| compound | space group | case | theory | remark | result |
|---|---|---|---|---|---|
| Ca2VMnO7 | Cm | neutral O vacancy (site 2 of 5), 33-atom cell | r²SCAN+rVV10 | - | computed largest eigenvalue gap in the neighborhood of the Fermi level 1.211 eV; computed electronic gap between occupied and empty levels 1.211 eV |
| Ca2ZrSnN4 (calcium zirconium tin nitride) | P2/m, #10 | neutral interstitial calcium (Ca_i), relative to the pure elements, supercell of 32 atoms | PBEsol | - | ΔEf 5.97 eV |
| In-Ga compound In5Ga3 | Fmmm, #69 | - | HSE06 | - | volume 23.7 Å3/atom |
| AlB2-type scandium diboride | - | substitutional oxygen on the boron site (O_B), sublattice concentration 1/16 | r²SCAN+D3(BJ)-ATM | - | energy of substitution -0.55 eV |
| zirconium disulfide | C2/m, #12 | neutral vacancy on the sulfur sublattice (V_S) (site 2 of 3), 36-atom simulation cell | r²SCAN-L | doubtful: the moment doesn't fit the electron count, so bands are partly filled on this k-mesh | total magnetization of the cell 1 μB; maximum site-projected spin moment 0.193 μB |
| merenskyite (palladium ditelluride) | - | substitutional gallium on the palladium site (Ga_Pd), sublattice concentration 1/9 | MS-PBEl | - | DOS near EF (about ±0.4 eV) 0.462 states/eV per atom |
| Ni2AsPO8 | Imm2, #44 | - | WC | - | net magnetization 0.17 μB/atom |
| Sr2CuSi2O7 | P-42_1m, #113 | substitutional bismuth on the copper site (Bi_Cu), sublattice concentration 1/4 | HSE06 | - | computed electronic gap between occupied and empty levels 0.106 eV; total magnetization of the cell 2 μB; maximum site-projected spin moment 0.774 μB |
| Pd-Au-In compound Pd3Au2In3 | P6_3/mcm, #193 | substitutional mercury on the gold site (Hg_Au), sublattice concentration 1/8 | PBEsol | - | DOS near EF (about ±0.4 eV) 0.432 states/eV per atom |
| Eu-Cd-Sn compound EuCdSn | P6_3mc, #186 | (10-10) slab, 16.9 Å thick | PBEsol | - | net magnetization 2.37 μB/atom |
| Sr-Au-Ga compound SrAu6Ga2 | C2/m, #12 | neutral gold antisite on the strontium site (Au_Sr), relative to the pure elements, supercell of 36 atoms | PET-OMat-S (machine-learned potential) | - | ΔEf 3.55 eV |
| TiRuGe | Pnma | neutral Ge-on-Ti antisite, 24-atom cell | HSE06 | - | DOS near EF (about ±0.4 eV) 0.171 states/eV per atom |
| lithium azide (LiN3) | C2/m | (010) surface, 6.6 Å film | PBEsol | - | ionization potential (IP) 5.97 eV |
| WMo3S2Se6 | P-6m2, #187 | substitutional tellurium on the sulfur site (Te_S), sublattice concentration 1/6 | HSE06+D3(BJ) | - | computed largest eigenvalue gap in the neighborhood of the Fermi level 1.094 eV; computed electronic gap between occupied and empty levels 1.094 eV |
| Ag4TeSe5 | I4/m | - | WC | - | spectral reflectance at 589 nm 63.61 %; n(589 nm) 2.487; imaginary part of the refractive index at 589 nm 3.895; n(193 nm) 1.095; imaginary part of the refractive index at 193 nm 1.577 |
| Ag-Cu-Al compound AgCu4Al3 | Pmma, #51 | neutral aluminum antisite on the silver site (Al_Ag), 32-atom simulation cell | HSE06 | - | DOS near EF (about ±0.4 eV) 0.172 states/eV per atom |